DFT results

We ran HSE on neutral Cu on the Ni site (site 1 of 3) in orthorhombic Al6 Co1 Cu2 Ni3 (Amm2, no. 38) (periodic cell with 24 atoms) and found that its density of states within about 0.4 eV of the Fermi energy is 0.225 states/eV per atom and its spin polarization P close to the Fermi level is -6.88 %.
When a neutral In monovacancy (site 2 of 2) in tetragonal In3 Pt1 Ti12 (P4/mmm, no. 123) (periodic cell with 32 atoms) is calculated with MS-PBEl, the density of states within about 0.4 eV of the Fermi energy is 1.411 states/eV per atom.
When Zr4SiC2 (Cmcm) is calculated with r²SCAN, the density of states within about 0.4 eV of the Fermi energy is 0.455 states/eV per atom.
We ran optB88-vdW on tetragonal B1 La1 Pt1 Rh2 (P4/mmm, no. 123) and found that its density of states within about 0.4 eV of the Fermi energy is 0.244 states/eV per atom.
When rhombohedral In1 N1 Ti2 (R3m, no. 160) is calculated with SOGGA, the density of states within about 0.4 eV of the Fermi energy is 0.526 states/eV per atom.
We ran rev-vdW-DF2 on trigonal ZrRuP (zirconium ruthenium phosphide) (P31m, no. 157) and found that its density of states within about 0.4 eV of the Fermi energy is 0.528 states/eV per atom.
We ran r2SCAN+D3(BJ) on Nb2W2S7Te (P3m1) and found that its density of states within about 0.4 eV of the Fermi energy is 0.431 states/eV per atom.
We ran GGA-PBEsol on Ca on the Ba site (site 1 of 2) in rhombohedral Ba4 La3 Te8 Y1 (R-3m, no. 166) (substituted fraction x = 1/8) and found that its density of states within about 0.4 eV of the Fermi energy is 0.510 states/eV per atom.
When orthorhombic Au1 La5 Sn2 (Pbam, no. 55) is calculated with r²SCAN, the density of states within about 0.4 eV of the Fermi energy is 0.888 states/eV per atom.
We ran HSEsol on Ag on the Pt site in tetragonal Al2 Cu2 Pt1 Rh1 Ti2 (P-4m2, no. 115) (substituted fraction x = 1/4) and found that its density of states within about 0.4 eV of the Fermi energy is 0.390 states/eV per atom.
When B on the S site in rock-salt scandium monosulfide (Fm-3m, no. 225) (substituted fraction x = 1/16) is calculated with GGA-PBEsol, the density of states within about 0.4 eV of the Fermi energy is 0.493 states/eV per atom.
We ran HSE on tetragonal Al4 Au2 Si1 Y1 (P4/nmm, no. 129) and found that its density of states within about 0.4 eV of the Fermi energy is 0.182 states/eV per atom.
We ran LDA on trigonal Ga6 Ir2 Rh1 (P-3m1, no. 164) and found that its density of states within about 0.4 eV of the Fermi energy is 0.424 states/eV per atom.
We ran r²SCAN on a neutral H interstitial in Y5SbBi4 (Immm) (30-atom cell) and found that its density of states within about 0.4 eV of the Fermi energy is 0.176 states/eV per atom.
We ran r²SCAN on neutral P on the Ti site in cubic P3 Ti4 (I-43d, no. 220) (periodic cell with 28 atoms) and found that its density of states within about 0.4 eV of the Fermi energy is 0.568 states/eV per atom.
We ran GGA-PBEsol on a neutral Rh monovacancy in orthorhombic Al3 Hf2 Ni1 Rh2 Ti1 (Amm2, no. 38) (periodic cell with 27 atoms) and found that its density of states within about 0.4 eV of the Fermi energy is 0.613 states/eV per atom.
We ran GGA-PBEsol on tetragonal Co1 Fe4 Ir1 Si2 (P-4m2, no. 115) (remark: doubtful: the average over energy may be far from the value at the Fermi level itself, and can even change the other way) and found that its density of states within about 0.4 eV of the Fermi energy is 0.604 states/eV per atom and its spin polarization P close to the Fermi level is -14.50 %.
We ran rVV10 on P substituting for S (site 2 of 4) in Hf2S2SeTe (P1) (1 in 8) (remark: doubtful: it relaxed to a cell whose proportions differ from the given one's by over 8%) and found that its density of states within about 0.4 eV of the Fermi energy is 0.230 states/eV per atom.
When Pd on the Rh site in cubic Cu1 Rh2 Si1 (Fm-3m, no. 225) (substituted fraction x = 1/16) is calculated with GGA-PBEsol, the density of states within about 0.4 eV of the Fermi energy is 0.400 states/eV per atom.
We ran r2SCAN+SOC on a neutral P monovacancy (next to 3 Hf and 6 Rh) in trigonal Hf1 P1 Rh1 (P31m, no. 157) (periodic cell with 27 atoms) and found that its density of states within about 0.4 eV of the Fermi energy is 0.428 states/eV per atom.
When a neutral N interstitial in Ti4CuSe8 (I-4m2) (26-atom cell) is calculated with GGA-PBEsol, the density of states within about 0.4 eV of the Fermi energy is 0.458 states/eV per atom.
When W on the Bi site (site 1 of 2) in trigonal Bi4 In1 Te7 (P-3m1, no. 164) (with 8.33% tungsten) is calculated with r2SCAN+D3(BJ), the density of states within about 0.4 eV of the Fermi energy is 0.176 states/eV per atom.
We ran r²SCAN on Zn on the In site in rhombohedral AgInSe2 (silver indium selenide) (R-3m, no. 166) (with 14.3% zinc) and found that its density of states within about 0.4 eV of the Fermi energy is 0.357 states/eV per atom.
When monoclinic ordered Mg0.75Zn0.25Pt (C2/m, no. 12) is calculated with r2SCAN+rVV10+SOC, the density of states within about 0.4 eV of the Fermi energy is 0.231 states/eV per atom.
When tetragonal In1 Mg1 Pd1 Ti1 (P4mm, no. 99) is calculated with vdW-DF-C09, the density of states within about 0.4 eV of the Fermi energy is 0.796 states/eV per atom.
We ran GGA-PBEsol on a neutral Zr vacancy (site 1 of 3) in Zr2S3 (C2/m) (30-atom cell) and found that its density of states within about 0.4 eV of the Fermi energy is 0.355 states/eV per atom.
We ran LDA on V5Ru (Cmmm) and found that its density of states within about 0.4 eV of the Fermi energy is 1.045 states/eV per atom.
We ran HSE on N on the Te site in monoclinic Al1 Cu2 Se2 Te1 (Cm, no. 8) (substituted fraction x = 1/6) and found that its density of states within about 0.4 eV of the Fermi energy is 0.460 states/eV per atom.
When Co substituting for Ni in Zr2Ni2Ag (P4/mbm) (1 in 12) is calculated with HSEsol, the density of states within about 0.4 eV of the Fermi energy is 0.559 states/eV per atom.
When trigonal Mo1 Rh2 Ti3 (P-3m1, no. 164) is calculated with r²SCAN, the density of states within about 0.4 eV of the Fermi energy is 0.480 states/eV per atom.
When a neutral B interstitial in Ba2MoO4 (I4/mmm) (35-atom cell) is calculated with r²SCAN, the density of states within about 0.4 eV of the Fermi energy is 0.357 states/eV per atom.
We ran HSE on neutral Fe on the Al site in tetragonal Al4 Fe4 Ga4 Sc1 (I4/mmm, no. 139) (periodic cell with 26 atoms) and found that its density of states within about 0.4 eV of the Fermi energy is 0.293 states/eV per atom, its spin polarization P close to the Fermi level is -21.10 %, its total magnetization of the cell is 21.36 Bohr magnetons and its maximum spin magnetic moment on a single atom is 2.961 Bohr magnetons.